Simulation summary

RbLiMoO4 (space group I-4); PET-OMat-S+D3(BJ) (machine-learned potential) (remark: without LO-TO splitting); highest phonon wavenumber at q = 0 (without LO–TO splitting) 856 cm⁻¹
SrCaAu2Zn (space group Imm2); PET-OMat-S (machine-learned potential); compression modulus 48 GPa